Ti5Ni3 [P4/mmm] by MEAM (force field) -> shear modulus (Hill average) 58.07 GPa, Young's modulus (Hill average) 151.8 GPa, elastic constant C11 197.3 GPa, elastic constant C12 89.01 GPa, elastic constant C13 110.4 GPa, elastic constant C33 165.9 GPa
CdAlZn6Ca8 [No. 65] by PET-OMat-S (machine-learned potential) -> shear modulus (Hill average) 22.13 GPa, Young's modulus (Hill average) 53.70 GPa, Poisson's ratio (Hill average) 0.213, longitudinal speed of sound in a polycrystal 4.191 km/s, transverse speed of sound in a polycrystal 2.530 km/s, elastic Debye temperature 282.6 K
BiPd9Fe2 [No. 139], I4/mmm configuration, 67% heteroatomic pairs by SevenNet-l3i5 (machine-learned potential) (remark: not the ground state) -> shear modulus (Hill average) 58.91 GPa, Young's modulus (Hill average) 159.4 GPa, highest zone-centre vibration of the computed cell 233.9 cm⁻¹, energy relative to the P4/mmm order 26.18 meV/atom, Poisson's ratio (Hill average) 0.353, longitudinal speed of sound in a polycrystal 4.794 km/s
TiSCl [No. 12] by r²SCAN+rVV10 -> shear modulus (Hill average) 19.47 GPa, Young's modulus (Hill average) 49.08 GPa, Poisson's ratio (Hill average) 0.261
Sb2S2Se [No. 166] by PET-MAD-S 1.6+D3(BJ) (machine-learned potential) -> shear modulus (Hill average) 20.34 GPa, Young's modulus (Hill average) 51.42 GPa, elastic constant C11 75.51 GPa, elastic constant C12 23.99 GPa, elastic constant C13 23.17 GPa, elastic constant C33 45.24 GPa
TiZn2Ag4GeS8 [No. 5] by SevenNet-0 (machine-learned potential) -> shear modulus (Hill average) 14.48 GPa, Young's modulus (Hill average) 39.71 GPa, Poisson's ratio (Hill average) 0.371, longitudinal speed of sound in a polycrystal 4.014 km/s, transverse speed of sound in a polycrystal 1.817 km/s, elastic Debye temperature 216.9 K
Hg2MgF6 [No. 162] by DFT-PBEsol -> shear modulus (Hill average) 16.57 GPa, Young's modulus (Hill average) 46.52 GPa, elastic constant C11 125.7 GPa, elastic constant C12 84.84 GPa, elastic constant C13 70.45 GPa, elastic constant C33 76.01 GPa
CoPd2HfSi4 [No. 6] by PET-OMat-S (machine-learned potential) (remark: doubtful: it relaxed to a cell whose proportions differ from the given one's by over 8%) -> shear modulus (Hill average) 40.71 GPa, Young's modulus (Hill average) 111.1 GPa, Poisson's ratio (Hill average) 0.364, longitudinal speed of sound in a polycrystal 4.934 km/s, transverse speed of sound in a polycrystal 2.279 km/s, elastic Debye temperature 310.6 K